Formula	Space group	Functional	Result
ordered HgSe0.5S0.5	P-4m2	PBEsol	volume per atom 27 Å^3/atom
sodium zinc phosphide (NaZnP)	P4/nmm	PET-OMAD-S (machine-learned potential)	C44 24.98 GPa; Poisson's ratio (Hill) 0.254; polycrystalline longitudinal sound velocity 4.776 km/s; polycrystalline transverse sound velocity 2.742 km/s; Debye temperature (elastic) 343.7 K